DFT results

At the DFT-r2SCAN level, NaNbWO6 (space group P1) shows a magnetic moment of 0.00 μ_B/atom.
According to r2SCAN+rVV10, Ba4RhBi (space group R-3m) has a magnetic moment of 0.00 μ_B/atom.
According to DFT-PBEsol, NaPd2Si2 (space group I4/mmm) has a magnetic moment of 0.00 μ_B/atom.
At the DFT-PBEsol level, Sr2RhPtH6 (space group Fm-3m) shows a magnetic moment of 0.00 μ_B/atom.
According to HSE06+D3, LiYSnBr6 (space group P312) has a magnetic moment of 0.00 μ_B/atom.
At the r2SCAN+rVV10 level, Y2SiO4(CN2) (space group P-1) shows a magnetic moment of 0.00 μ_B/atom.
According to r2SCAN+rVV10, TaNb2Te4 (space group P21/m) has a magnetic moment of 0.00 μ_B/atom.
According to DFT-r2SCAN, Fr2PoO3 (space group Pnma) has a magnetic moment of 0.00 μ_B/atom.
According to r2SCAN+rVV10, Ba2N2Cl (space group C2/c) has a magnetic moment of 0.04 μ_B/atom.
According to r2SCAN+rVV10, nickel(II) chromate (space group Cmcm) has a magnetic moment of 0.00 μ_B/atom.
According to DFT (LDA), Li4CeSn2 (space group R-3m) has a magnetic moment of 0.00 μ_B/atom.
At the vdW-DF3-opt2 level, K2CdF4 (space group I4/mmm) shows a magnetic moment of 0.00 μ_B/atom.
According to DFT-PBEsol, RbTaO3 (space group R3m) has a magnetic moment of 0.00 μ_B/atom.
According to DFT-r2SCAN, Li2PtP (space group R3m) has a magnetic moment of 0.00 μ_B/atom.
According to DFT-r2SCAN, sodium tetrafluoridobromate(III) (space group I4/mcm) has a magnetic moment of 0.00 μ_B/atom.
According to DFT-r2SCAN, La2Pd2AsP (space group P-6m2) has a magnetic moment of 0.00 μ_B/atom.
According to DFT-r2SCAN, Mo3Rh (space group Pm-3n) has a magnetic moment of 0.00 μ_B/atom.
At the DFT-r2SCAN level, CaIn8 (space group I4/mmm) shows a magnetic moment of 0.00 μ_B/atom.
According to DFT-r2SCAN, MgZr3Fe8 (space group R3m) has a magnetic moment of 1.20 μ_B/atom.
According to DFT-r2SCAN, RbTlTi2O5 (space group Cm) has a magnetic moment of 0.00 μ_B/atom.
According to DFT-r2SCAN, Sr2La3N3H4 (space group I4/mmm) has a magnetic moment of 0.00 μ_B/atom.
According to r2SCAN+rVV10, TlErTe2 (space group R-3m) (remark: 4f moments left out) has a magnetic moment of 0.00 μ_B/atom.
At the DFT-HSE06 level, zinc carbodiimide (space group I-42d) shows a magnetic moment of 0.00 μ_B/atom.
According to r2SCAN+D4, Zr2Te5S (space group Pm) has a magnetic moment of 0.00 μ_B/atom.